First-principles data

1. α-Sn, under biaxial strain of +0.5% in the (110) plane: r2SCAN ρ_calc 5.531 g cm⁻³, mean NN distance 2.847 Å, minimum first-shell coordination distance d_min of Sn 2.847 Å, maximum first-shell bond length around tin 2.853 Å, out-of-plane strain normal to (110) -0.304 %; vs expt.: unstrained Sn (grey tin (cubic), Fd-3m): density = 5.81 g/cm³ (293 K, X-ray lattice constants)